Simulation summary

We ran a mean-field microkinetic model on RPBE//rev-vdW-DF2 (worse than guessing on published processes) on thermal atomic layer deposition of NiSi from NiCl2, followed by SiHCl3 and then H2, on the mixed Ni/Si-terminated NiSi(111) surface (doses: 10 Pa for 2 s then 100 Pa for 10 s then 100 Pa for 10 s, with 5 s purges) (remark: this model missed its lab check; growth from the precursor alone may be false; no growth of NiSi; that may be false, as this functional puts deposition too far uphill; not yet steady; a gap in growth may be false, as a full layer can jam in the model) and found that its net per-cycle Ni growth at 300 °C is 0.020 atoms/nm², its net per-cycle Si growth at 300 °C is 0.00 atoms/nm², its net per-cycle Ni growth at 400 °C is 0.058 atoms/nm² and its net per-cycle Si growth at 400 °C is -0.0076 atoms/nm².
We ran a mean-field microkinetic model on optB88-vdW//rev-vdW-DF2 (worse than guessing on published processes) on thermal ALD of NiSi2 on Si-terminated NiSi2(111) from NiCp(NO), then SiHCl3, then H2 (doses: 10 Pa for 2 s then 100 Pa for 10 s then 100 Pa for 10 s, with 5 s purges) (remark: this model missed its lab check; growth from the precursor alone may be false; the model has no sink for the precursor's carbon, so any that stays limits growth; some by-products' volatility is assumed; saturation is unsure, as dense layers rebuild the surface; no growth of NiSi2, with solid Si3N4 favoured; that may be false, as this functional puts deposition too far uphill) and found that its net per-cycle Ni growth at 100 °C is 0.00 atoms/nm² and its net per-cycle Si growth at 100 °C is 0.00 atoms/nm².
When thermal ALD of Ni2Si on Ni-terminated δ-Ni2Si(100) (axes b < a < c) from Ni(tmeda)Cl2, then Si2H6 (doses: 10 Pa for 2 s then 100 Pa for 10 s, with 5 s purges, tmeda: tetramethylethylenediamine) is calculated with a mean-field microkinetic model on r²SCAN+rVV10//rev-vdW-DF2 (worse than guessing on published processes) (remark: this model missed its lab check; growth from the precursor alone may be false; the model has no sink for the precursor's carbon, so any that stays limits growth; some by-products' volatility is assumed; the precursor may be bound too weakly, as this method favours another spin; saturation is unsure, as dense layers rebuild the surface; self-limited growth, off the film's composition; the amount may depend on the film's assumed reach), the net per-cycle Ni growth at 100 °C is 9.9 atoms/nm², the net per-cycle Si growth at 100 °C is 9.4 atoms/nm², the net per-cycle Ni growth at 200 °C is 24 atoms/nm² and the net per-cycle Si growth at 200 °C is 47 atoms/nm².